DFT results

M06-SX predicts that PbBiVO5 (P-1) has a calculated smallest valence-to-conduction band gap at the same k-point of 4.561 eV. PBEsol predicts that Al2BNP2 (Cm) has a G$_H$ of 80.20 GPa, a polycrystalline Young's modulus (Hill) of 200.7 GPa, a ν$_{VRH}$ of 0.251, a Vickers hardness (empirical model) of 12.11 GPa, a polycrystalline longitudinal elastic wave velocity v$_l$ of 9.262 km/s and a polycrystalline shear wave velocity of 5.338 km/s.